compound; theory; remark; result
film of sodium bromide (110) (Fm-3m) on beryllium sulfide (110) (F-43m); r2SCAN+rVV10; -; "interface separation energy 0.30 J m-2; shortest interatomic distance across the interface 2.48 Å; interface dipole barrier -1.95 eV"
stack of two LiNH3I monolayers; r2SCAN+rVV10; -; "separation work 0.291 J m-2; shear stiffness 12.0 GPa/nm; z_min(upper-layer nuclei) − z_max(lower-layer nuclei) 0.789 Å"
iridium(111) on top of fluorite-type calcium fluoride (111); r2SCAN+rVV10; this method failed a lab check: a work of adhesion's change between two substrates; "work of interfacial separation per unit area 0.54 J m-2; interfacial work of adhesion (bounded above by 2γ of the metal) 0.54 J m-2; Young contact angle θY 144 °"
film of Cu6Sn5(001) (C2/c) on indium antimonide (110) (F-43m); r2SCAN+rVV10; this method failed a lab check: work of separation; interface separation energy 1.01 J m-2
film of K2HgO2(001) (I4/mmm) on SrCaSi(001) (Pnma); r2SCAN+rVV10; -; "interface separation energy 0.48 J m-2; shortest interatomic distance across the interface 2.45 Å; interface dipole barrier -1.75 eV"
film of thallium indium diselenide (100) (I4/mcm) on La4O4Se3(100) (Amm2); r2SCAN+rVV10; -; "interface separation energy 0.29 J m-2; shortest interatomic distance across the interface 2.82 Å; interface dipole barrier 0.72 eV"
film of Ti3B4(001) (Immm) on Pd7Se4(010) (P21212); r2SCAN+rVV10; -; "interface separation energy 3.58 J m-2; shortest interatomic distance across the interface 2.30 Å; contact potential across the interface -1.05 eV"
film of diyttrium carbide (0001) (R-3m) on BBO(11-20) (R3c); r2SCAN+rVV10; this method failed a lab check: work of separation; interface separation energy 0.73 J m-2
Pmc21 AlGaN2(100) [wurtzite (11-20)] on P-3m1 CaMg2As2(0001); r2SCAN+rVV10; -; "interface separation energy 1.62 J m-2; shortest interatomic distance across the interface 2.01 Å; interface dipole barrier 1.15 eV"
film of platinum silicide (011) (Pnma) on barium magnesium fluoride (010) (Cmc21); r2SCAN+rVV10; this method failed a lab check: work of separation; interface separation energy 0.51 J m-2
film of gadolinium scandate (001) (Pnma) on calcium hydride bromide (001) (P4/nmm); r2SCAN+rVV10; -; "interface separation energy 0.21 J m-2; shortest interatomic distance across the interface 2.42 Å; interface dipole barrier -0.29 eV"
film of TaRuSb(110) (F-43m) on Ba2BiSbO6(10-14) (R-3); r2SCAN+rVV10; -; "interface separation energy 2.30 J m-2; shortest interatomic distance across the interface 1.86 Å; interface dipole barrier 0.58 eV"
film of AuSn4(010) (Ccce) on niobium nitride (10-10) (P-6m2); r2SCAN+rVV10; -; "interface separation energy 1.05 J m-2; shortest interatomic distance across the interface 2.26 Å; contact potential across the interface -1.22 eV"
Fm-3m NaF(100) on F-43m HoAuSn(110); r2SCAN+rVV10; -; "interface separation energy 0.71 J m-2; shortest interatomic distance across the interface 2.23 Å; interface dipole barrier -2.59 eV"
film of Zr5Si3(10-10) (P63/mcm) on titanium aluminide (110) (P4/mmm); r2SCAN+rVV10; -; "interface separation energy 3.28 J m-2; shortest interatomic distance across the interface 2.67 Å; contact potential across the interface -0.36 eV"
silver(001) on top of FeSi-type cobalt monosilicide (110); r2SCAN+rVV10; -; "work of interfacial separation per unit area 2.12 J m-2; interfacial work of adhesion (bounded above by 2γ of the metal) 2.12 J m-2; Young contact angle θY 51 °; metal–substrate distance 1.74 Å"
F-43m GaAs(110) on C2/m HgCdO2(11-1); r2SCAN+rVV10; -; "interface separation energy 0.78 J m-2; shortest interatomic distance across the interface 1.82 Å; interface dipole barrier 0.37 eV"
film of niobium monoboride (010) (Cmcm) on bismuth dioxide (001) (C2/c); r2SCAN+rVV10; this method failed a lab check: work of separation; interface separation energy 4.97 J m-2
film of tantalum carbide (100) (Fm-3m) on Pd3S(110) (Cmcm); r2SCAN+rVV10; -; "interface separation energy 2.50 J m-2; shortest interatomic distance across the interface 2.02 Å; contact potential across the interface -1.34 eV"
film of cobalt disilicide (110) (Fm-3m) on zirconia(110) (Pca21); r2SCAN+rVV10; this method failed a lab check: work of separation; interface separation energy 1.81 J m-2
film of BaPd(010) (Cmcm) on NdPt2(110) (Fd-3m); r2SCAN+rVV10; -; "interface separation energy 1.85 J m-2; shortest interatomic distance across the interface 2.70 Å; contact potential across the interface -1.41 eV"
film of titanium aluminide (101) (P4/mmm) on HZO(10-2) (P21) [ferroelectric hafnia (210)]; r2SCAN+rVV10; this method failed a lab check: work of separation; interface separation energy 1.85 J m-2
film of chromium(III) chloride (0001) (R-3) on OsAs2(010) (Pnnm); r2SCAN+rVV10; -; "interface separation energy 0.26 J m-2; shortest interatomic distance across the interface 3.50 Å; interface dipole barrier 0.27 eV"
film of sodium yttrium sulfide (0001) (R-3m) on In4Sn3O12(001) (P-1); r2SCAN+rVV10; -; "interface separation energy 0.87 J m-2; shortest interatomic distance across the interface 2.19 Å; interface dipole barrier -2.52 eV"